oxygen interstitial close to the amorphous Al<sub>2</sub>O<sub>3</sub>/amorphous InGaZn<sub>4</sub>O<sub>7</sub> interface (0.1 Å deep in the amorphous Al<sub>2</sub>O<sub>3</sub> measured from interface #1, number of bonds: 2 to O for charge +2 e, 2 to Al and 3 to Zn for charge -2 e) was studied in hybrid DFT (HSE06) (remark: one site in one model; a metastable level; includes a wider rearrangement of the stack; the defect moves or rebonds away from this site; not converged with the cell's size; this method missed its lab check; includes rebonding), where its unrelaxed trap level (-1 → -2, initial-state geometry) above the valence band top of amorphous InGaZn<sub>4</sub>O<sub>7</sub> equals 2.62 eV, its structural relaxation energy after vertical charging, q = -1 to q = -2 equals 1.44 eV, its unrelaxed trap level (-2 → -1, initial-state geometry) above the valence band top of amorphous InGaZn<sub>4</sub>O<sub>7</sub> equals 0.29 eV, its structural relaxation energy after vertical charging, q = -2 to q = -1 equals 0.89 eV and its ΔQ (-1/-2) equals 7.4 amu^½ Å.